Calculated properties

amorphous Si3N4 with 4.3 NH2 and 4.3 NH per 100 Å² of surface, reaction AsH3 → AsH2* + H* (with the H going to the surface's N, opening one of the surface's Si-N bonds), 1.16 nm² periodic slab, gas held at 10 Pa; transition-state theory on optB88-vdW//r2SCAN+rVV10 (remark: r2SCAN+rVV10 missed its lab check on sticking probabilities; its edge-sharing tetrahedra may be unusually reactive; one patch of a glass that a learned potential made; the slab has a lower form); Arrhenius activation energy of the reaction from the adsorbed state (250 °C): 1.13 eV; log10 of the rate constant of the reaction from the adsorbed state in s⁻¹ (250 °C): 1.4; log10 of the reverse rate constant in s⁻¹ (250 °C): 5.1; log10 of the forward rate per site in s⁻¹, ignoring the reverse reaction (250 °C): -6.3